First-principles data

Calculations on the reaction Ru(acac)3* → Ru(CH3C(O)CHC(CH2)O)(acac)2* + H* on Ru(0001) precovered with 13.2 Al per nm² (1.59 nm² cell, acac: acetylacetonate) with harmonic transition-state theory on RPBE//rev-vdW-DF2 (remark: the surface itself rearranges; the search may have missed a lower arrangement of the layer; may be too fast, as any rise to the separated fragments isn't counted) yield a log10 of the probability of reaction per surface impingement from the gas at 300 °C of -26.9.

Calculations on the reaction N2H4* → 2 NH2* on Mo(110) precovered with 6.2 I per nm² (1.12 nm² cell) with harmonic transition-state theory on optB88-vdW//rev-vdW-DF2 (remark: the same calculation in rev-vdW-DF2 missed its lab check on clean surfaces' barriers; any barrier to entering the layer is left out; only an estimate, as no saddle converged) yield a log10 γ (reaction probability per gas-phase collision with the surface, no blocking by the layer, 300 °C) of -0.1.

Calculations on the reaction RhF6* → RhF5* + F* on Rh(111) precovered with 9.9 F per nm² (1.01 nm² cell) with harmonic transition-state theory on optB88-vdW//rev-vdW-DF2 (remark: the same calculation in rev-vdW-DF2 missed its lab check on clean surfaces' barriers; any barrier to entering the layer is left out; may be too fast, as any rise to the separated fragments isn't counted) yield a log10 γ (reaction probability per gas-phase collision with the surface, no blocking by the layer, 300 °C) of 0.0.